HSEsol run on Ni8OSe15 (P1, triclinic) finished: largest atom-resolved magnetic moment = 1.45 μB, saturation magnetic polarisation Js = 0.00 T